According to PBEsol, Pd1 S5 (space group C2/m, #12) has an atomic volume of 19 Å3/atom.

At the PBEsol level, Hg3 Pd4 Ta2 (space group C2/m, #12) (lattice fixed to that of Ta2Pd4Au3) shows a mean density of states in a window of roughly ±0.2 eV centred on EF of 0.571 states/eV per atom.

According to rMS-RPBEl, Fe7 O12 Si2 (space group C2/c, #15) has an atomic volume of 10 Å3/atom.

At the PBEsol level, Hf2FeCo6 (space group C2/m) shows a net magnetic moment μ of 0.9 μ_B/atom.

According to HSE06+D3(BJ), C5H6IN3O2 (space group P212121, #19) (pressure: 2 GPa) has a CBM effective mass of 4.01 m₀.

At the SCAN level, Hf2CSe MAX phase shows a mean density of states in a window of roughly ±0.2 eV centred on EF of 0.163 states/eV per atom.

According to HISS, Mg2Pt9Ru (space group P4/mmm) has an atomic volume of 15 Å3/atom.

At the HSE06 level, CaLaBiZrO6 (space group R3) shows an atomic volume of 15 Å3/atom.